Simulation summary

With GLLB-SC, we obtain for CSe2 (P42/mnm) (remark: doubtful) a hole mass (harmonic mean over directions) of 1.048 m_e.

Calculations on Pd4Zn3Ag2 (Immm) with PET-MAD-S 1.6 (machine-learned potential) yield a formation energy of -0.3 eV/atom.

When CoSi2 (Fm-3m) is measured, the Young's modulus is 160 GPa, the C11 is 225 GPa (single crystal, 298 K, ultrasonic) and the C12 is 138 GPa (single crystal, 298 K, ultrasonic). With WC, we obtain for fluorite-type CoSi2 a density of states within about 0.2 eV of the Fermi level of 0.342 states/eV per atom, a mean Fermi velocity of 7.554 10⁵ m/s, a shear modulus (Hill average) of 71.94 GPa, a Young's modulus (Hill average) of 192.0 GPa, an elastic constant C11 of 259.1 GPa and an elastic constant C12 of 159.7 GPa.

Calculations on NaFeP (P4/nmm) (at p = 1.5 GPa) with LDA yield a density of states within about 0.2 eV of the Fermi level of 0.407 states/eV per atom.